MgAgCu (Imma, No. 74)
functional: r2SCAN
remark: doubtful: it includes the strain energy of another functional's geometry
formation energy from the elements: -0.1 eV atom⁻¹

Ga4HfGeSi2O14 (Cm, No. 8)
functional: MACE-MPA-0 (machine-learned potential)
formation energy from the elements: -2.4 eV atom⁻¹